| Crystal | Space group | Theory | Formation energy [eV/atom] |
|---|---|---|---|
| Lu3Ge4 | Cmcm, #63 | DFT-r2SCAN | -0.76 |
| DyPtBi | F-43m | revTPSS | -0.99 |